compound & symmetry & experiment & theory & result \\
\hline
ordered Cd0.5Mg0.5S0.5Se0.5 & P3m1 & - & PET-OMAD-S (machine-learned potential) & Hill-averaged shear modulus GH 14.23 GPa; Hill-averaged Young's modulus 39.20 GPa; elastic stiffness c11 73.67 GPa; elastic stiffness c12 47.00 GPa; elastic stiffness c13 38.96 GPa; elastic stiffness c33 80.67 GPa \\
CdPdF6 & R-3 & - & PET-OMAD-S (machine-learned potential) & Hill-averaged shear modulus GH 16.18 GPa; Hill-averaged Young's modulus 40.78 GPa; elastic stiffness c11 43.54 GPa; elastic stiffness c12 8.02 GPa; elastic stiffness c13 28.06 GPa; elastic stiffness c33 63.66 GPa \\
SiGeO4 & I41md & - & GGA-PBEsol & Hill-averaged shear modulus GH 163.0 GPa; Hill-averaged Young's modulus 404.2 GPa; highest phonon frequency at q = 0 for the cell used in the calculation 878.6 cm^-1; ΔH_mix relative to GeO2 (P42/mnm) and SiO2 (P42/mnm) 23.93 meV/atom; polycrystalline Poisson's ratio ν (Hill average) 0.240; speed of sound (longitudinal, polycrystalline) 9.498 km/s \\
Ru3OsAl4 & Im-3m & - & PET-OMAD-S (machine-learned potential) & Hill-averaged shear modulus GH 102.1 GPa; Hill-averaged Young's modulus 264.2 GPa; highest phonon frequency at q = 0 for the cell used in the calculation 363.1 cm^-1; ΔH_mix relative to OsAl (Pm-3m) and RuAl (Pm-3m) 0.446 meV/atom; polycrystalline Poisson's ratio ν (Hill average) 0.293; speed of sound (longitudinal, polycrystalline) 6.083 km/s \\
ordered AlAs0.25P0.75 & P-43m & - & PET-OMat-S+D3(BJ) (machine-learned potential) & Hill-averaged shear modulus GH 45.05 GPa; Hill-averaged Young's modulus 114.7 GPa; highest phonon frequency at q = 0 for the cell used in the calculation 431.9 cm^-1; ΔH_mix relative to AlP (F-43m) and AlAs (F-43m) 4.165 meV/atom; polycrystalline Poisson's ratio ν (Hill average) 0.273; estimated Vickers hardness (empirical correlation) 6.803 GPa \\
rock-salt LiBr & - & shear modulus = 15.06 GPa (rock salt, 295 K, Hill average of single-crystal elastic constants, ultrasonic pulse), Young's modulus = 37.67 GPa (NaCl structure, polycrystal, 298 K, Voigt-Reuss-Hill average of single-crystal constants, from single-crystal elastic constants), C11 = 39.4 GPa (rocksalt), C12 = 18.8 GPa (rock salt, single crystal), C44 = 19.1 GPa (single crystal, 298 K) & GGA-PBEsol & Hill-averaged shear modulus GH 19.14 GPa; Hill-averaged Young's modulus 47.07 GPa; elastic stiffness c11 52.99 GPa; elastic stiffness c12 17.03 GPa; elastic stiffness c44 19.95 GPa; highest phonon frequency at q = 0 for the cell used in the calculation 205.9 cm^-1 \\
ordered Cd0.5Hg0.5Te & P-4m2 & - & GGA-PBEsol & Hill-averaged shear modulus GH 13.77 GPa; Hill-averaged Young's modulus 37.20 GPa; elastic stiffness c11 64.19 GPa; elastic stiffness c12 24.92 GPa; elastic stiffness c13 36.09 GPa; elastic stiffness c33 51.81 GPa \\
FeSi-type RuSi & - & - & GGA-PBEsol & Hill-averaged shear modulus GH 110.4 GPa; Hill-averaged Young's modulus 285.6 GPa; elastic stiffness c11 329.9 GPa; elastic stiffness c12 181.1 GPa; elastic stiffness c44 143.8 GPa \\
GaInScN3 & P3m1 & - & PET-MAD-S 1.6+D3(BJ) (machine-learned potential) & Hill-averaged shear modulus GH 110.3 GPa; Hill-averaged Young's modulus 284.3 GPa; elastic stiffness c11 403.1 GPa; elastic stiffness c12 160.8 GPa; elastic stiffness c13 113.0 GPa; elastic stiffness c33 436.5 GPa \\
NbTiN2 & P-6m2 & - & PET-OMAD-S (machine-learned potential) & Hill-averaged shear modulus GH 170.9 GPa; Hill-averaged Young's modulus 424.9 GPa; elastic stiffness c11 504.6 GPa; elastic stiffness c12 135.3 GPa; elastic stiffness c13 141.3 GPa; elastic stiffness c33 649.9 GPa \\
Ti3Co & P4/mmm & - & PET-OMat-S (machine-learned potential) & Hill-averaged shear modulus GH 51.19 GPa; Hill-averaged Young's modulus 135.5 GPa; elastic stiffness c11 199.2 GPa; elastic stiffness c12 92.87 GPa; elastic stiffness c13 95.77 GPa; elastic stiffness c33 183.5 GPa \\
ordered Cd0.5Hg0.5S & P3m1 & - & PET-OMAD-S (machine-learned potential) & Hill-averaged shear modulus GH 14.79 GPa; Hill-averaged Young's modulus 40.97 GPa; elastic stiffness c11 80.61 GPa; elastic stiffness c12 53.37 GPa; elastic stiffness c13 43.24 GPa; elastic stiffness c33 92.94 GPa \\
HgBeS2 & P-4m2 & - & PET-OMAD-S (machine-learned potential) & Hill-averaged shear modulus GH 31.50 GPa; Hill-averaged Young's modulus 82.83 GPa; highest phonon frequency at q = 0 for the cell used in the calculation 530.8 cm^-1; polycrystalline Poisson's ratio ν (Hill average) 0.315; speed of sound (longitudinal, polycrystalline) 4.412 km/s; polycrystalline transverse sound velocity 2.295 km/s \\
Co3LiNa2O6 & C2/m & - & GGA-PBEsol & Hill-averaged shear modulus GH 91.33 GPa; Hill-averaged Young's modulus 228.8 GPa; highest phonon frequency at q = 0 for the cell used in the calculation 593.7 cm^-1; ΔH_mix relative to LiCoO2 (R-3m) and NaCoO2 (R-3m) 20.41 meV/atom; polycrystalline Poisson's ratio ν (Hill average) 0.253; speed of sound (longitudinal, polycrystalline) 7.375 km/s \\
InGa2As2Sb & I-4m2 & - & MACE-MPA-0 (machine-learned potential) & Hill-averaged shear modulus GH 24.85 GPa; Hill-averaged Young's modulus 64.17 GPa; elastic stiffness c11 89.39 GPa; elastic stiffness c12 20.39 GPa; elastic stiffness c13 41.90 GPa; elastic stiffness c33 74.18 GPa \\
WVGe4 & P4/mmm & - & MACE-MPA-0 (machine-learned potential) & Hill-averaged shear modulus GH 105.4 GPa; Hill-averaged Young's modulus 251.0 GPa; elastic stiffness c11 250.9 GPa; elastic stiffness c12 94.88 GPa; elastic stiffness c13 62.34 GPa; elastic stiffness c33 277.2 GPa \\